Tl2PdF3Br (Amm2) | SevenNet-l3i5 (machine-learned potential) | θ_D from elastic constants: 105.4 K
YZrC2 (P4/mmm), keeping the YZrN2 lattice | PBEsol | calculated bandgap: 0.00 eV